Relaxed structures from a DFT study of Mg on Ga's site next to a vacancy of As in GaAs (F-43m)

They can include metastable forms, forms that only their symmetry keeps from distorting, and reference structures, such as a clean host or a free molecule. Many lattices were held, and may come from another functional. Learned potentials proposed many of the starting structures, and made any amorphous part.

A supercell with the defect (107 As, 107 Ga and 1 Mg atoms, charge +2), relaxed in r2SCAN:
215
Lattice="0 0 -17.0037 17.0042 0 0 0 -17.0043 0" pbc="T T T"
Ga 5.74 -17 -16.966
Ga 11.314 -16.994 -16.99
Ga 8.523 -14.152 -16.999
Ga 14.137 -14.137 -16.982
Ga 5.671 -11.328 -17.001
Ga 11.333 -11.333 -16.997
Ga 16.995 -11.314 -16.99
Ga 2.843 -8.504 -16.995
Ga 14.152 -8.523 -16.999
Ga 11.327 -5.672 -17.001
Ga 17 -5.74 -16.967
Ga 8.505 -2.843 -16.995
Mg 3.014 -3.014 -16.824
Ga 16.7 -16.701 -16.67
As 7.121 -15.556 -15.577
As 12.744 -15.584 -15.582
As 4.256 -12.75 -15.582
As 9.923 -12.742 -15.581
As 15.584 -12.745 -15.582
As 1.418 -9.915 -15.582
As 7.082 -9.913 -15.585
As 12.742 -9.923 -15.581
As 4.244 -7.067 -15.594
As 9.913 -7.083 -15.585
As 15.556 -7.12 -15.577
As 12.749 -4.256 -15.582
As 7.067 -4.244 -15.594
As 9.915 -1.418 -15.582
As 1.466 -15.557 -15.541
As 1.307 -4.298 -15.54
As 15.556 -1.466 -15.54
As 4.298 -1.307 -15.54
Ga 8.509 -17.001 -14.157
Ga 5.676 -14.166 -14.162
Ga 11.33 -14.159 -14.159
Ga 2.837 -11.327 -14.166
Ga 8.499 -11.327 -14.166
Ga 14.16 -11.33 -14.159
Ga 5.661 -8.487 -14.177
Ga 11.327 -8.499 -14.166
Ga 17.001 -8.509 -14.157
Ga 2.799 -5.675 -14.163
Ga 8.487 -5.661 -14.177
Ga 14.166 -5.676 -14.162
Ga 5.675 -2.799 -14.163
Ga 11.328 -2.837 -14.166
Ga 2.872 -17 -14.098
Ga 14.132 -16.987 -14.131
Ga 16.988 -14.133 -14.132
Ga 17 -2.871 -14.098
As 7.087 -12.747 -12.751
As 4.253 -9.913 -12.755
As 9.916 -9.916 -12.751
As 7.081 -7.081 -12.757
As 12.747 -7.087 -12.751
As 9.913 -4.253 -12.756
As 4.244 -4.244 -12.771
As 4.261 -15.556 -12.717
As 9.921 -15.583 -12.747
As 15.585 -15.585 -12.744
As 12.751 -12.751 -12.748
As 1.424 -12.74 -12.739
As 15.583 -9.921 -12.747
As 1.413 -7.099 -12.739
As 15.556 -4.261 -12.718
As 1.418 -1.417 -12.738
As 7.099 -1.413 -12.739
As 12.74 -1.424 -12.739
Ga 5.661 -5.661 -11.351
Ga 5.681 -17.002 -11.329
Ga 11.331 -16.997 -11.326
Ga 2.838 -14.152 -11.315
Ga 8.504 -14.163 -11.334
Ga 14.164 -14.163 -11.327
Ga 5.672 -11.327 -11.339
Ga 11.332 -11.332 -11.334
Ga 16.997 -11.331 -11.326
Ga 2.835 -8.509 -11.329
Ga 8.498 -8.498 -11.34
Ga 14.163 -8.504 -11.334
Ga 11.327 -5.672 -11.339
Ga 17.002 -5.681 -11.329
Ga 2.843 -2.843 -11.333
Ga 8.509 -2.835 -11.329
Ga 14.152 -2.839 -11.315
Ga -0.001 0.001 -11.327
As 1.416 -15.582 -9.92
As 7.091 -15.583 -9.917
As 12.754 -15.585 -9.915
As 9.92 -12.751 -9.918
As 15.586 -12.754 -9.915
As 4.257 -12.742 -9.915
As 1.417 -9.923 -9.915
As 7.087 -9.916 -9.922
As 12.751 -9.92 -9.918
As 4.253 -7.083 -9.925
As 9.916 -7.087 -9.922
As 15.583 -7.091 -9.917
As 1.418 -4.256 -9.923
As 7.083 -4.253 -9.925
As 12.742 -4.257 -9.915
As 4.256 -1.418 -9.923
As 9.923 -1.417 -9.916
As 15.582 -1.416 -9.92
Ga 2.848 -16.995 -8.524
Ga 8.512 -16.997 -8.507
Ga 0 -14.171 -8.505
Ga 5.679 -14.16 -8.509
Ga 11.337 -14.166 -8.502
Ga 2.841 -11.333 -8.505
Ga 8.504 -11.332 -8.506
Ga 14.166 -11.337 -8.502
Ga 5.672 -8.499 -8.511
Ga 11.332 -8.504 -8.506
Ga 16.997 -8.512 -8.507
Ga 2.837 -5.672 -8.511
Ga 8.499 -5.672 -8.511
Ga 14.16 -5.679 -8.509
Ga 5.672 -2.837 -8.511
Ga 11.333 -2.841 -8.505
Ga 16.994 -2.848 -8.524
Ga 14.171 0 -8.505
As 4.256 -15.584 -7.094
As 9.923 -15.585 -7.085
As 15.586 -15.586 -7.083
As 7.09 -12.751 -7.087
As 12.755 -12.755 -7.084
As 1.41 -12.746 -7.092
As 4.257 -9.923 -7.097
As 9.92 -9.92 -7.087
As 15.586 -9.923 -7.085
As 1.424 -7.099 -7.099
As 7.087 -7.087 -7.091
As 12.751 -7.09 -7.087
As 4.256 -4.256 -7.089
As 9.923 -4.257 -7.097
As 15.584 -4.256 -7.094
As 1.419 -1.419 -7.123
As 7.099 -1.425 -7.099
As 12.746 -1.41 -7.093
Ga 5.707 -16.987 -5.706
Ga 8.511 -14.163 -5.675
Ga 14.17 -14.17 -5.668
Ga 2.856 -14.137 -5.701
Ga 0 -11.334 -5.668
Ga 5.679 -11.33 -5.679
Ga 11.337 -11.336 -5.672
Ga 2.839 -8.523 -5.686
Ga 8.504 -8.504 -5.675
Ga 14.164 -8.511 -5.675
Ga 5.676 -5.676 -5.672
Ga 11.329 -5.679 -5.679
Ga 16.987 -5.707 -5.706
Ga 14.136 -2.856 -5.702
Ga 2.824 -2.824 -5.721
Ga 8.523 -2.839 -5.686
Ga 0.017 -0.017 -5.718
Ga 11.334 0 -5.668
As 1.389 -15.567 -4.272
As 7.094 -15.585 -4.253
As 12.755 -15.586 -4.252
As 9.923 -12.753 -4.253
As 15.586 -12.755 -4.252
As 4.256 -12.745 -4.254
As 1.416 -9.919 -4.256
As 7.091 -9.921 -4.255
As 12.754 -9.923 -4.253
As 4.261 -7.12 -4.283
As 9.921 -7.091 -4.255
As 15.585 -7.094 -4.253
As 1.465 -4.297 -4.283
As 7.12 -4.261 -4.283
As 12.744 -4.256 -4.254
As 4.298 -1.466 -4.283
As 9.918 -1.416 -4.256
As 15.566 -1.389 -4.272
Ga 3.168 -16.701 -3.138
Ga 16.7 -3.168 -3.138
Ga 5.707 -14.133 -2.851
Ga 14.132 -5.707 -2.851
Ga 11.334 -14.17 -2.834
Ga 0.017 -14.121 -2.817
Ga 2.848 -11.314 -2.844
Ga 8.512 -11.331 -2.841
Ga 14.171 -11.334 -2.834
Ga -0.001 -8.511 -2.835
Ga 5.681 -8.509 -2.837
Ga 11.331 -8.512 -2.841
Ga 2.871 -5.74 -2.838
Ga 8.508 -5.681 -2.837
Ga 5.74 -2.871 -2.838
Ga 11.314 -2.848 -2.844
Ga 8.511 0.001 -2.835
Ga 14.12 -0.017 -2.817
As 4.298 -4.298 -1.527
As 4.297 -15.556 -1.369
As 9.918 -15.582 -1.418
As 15.566 -15.567 -1.445
As 1.419 -12.716 -1.415
As 7.099 -12.74 -1.41
As 12.746 -12.746 -1.424
As 4.256 -9.915 -1.416
As 9.923 -9.923 -1.417
As 15.582 -9.919 -1.418
As 1.417 -7.1 -1.417
As 7.099 -7.099 -1.42
As 12.74 -7.099 -1.41
As 9.915 -4.256 -1.416
As 15.555 -4.297 -1.368
As 7.101 -1.417 -1.417
As 12.715 -1.419 -1.415
Ga 2.824 -14.118 -0.011
Ga 8.509 -8.509 0.001
Ga 5.674 -5.674 -0.036
Ga 14.117 -2.823 -0.01
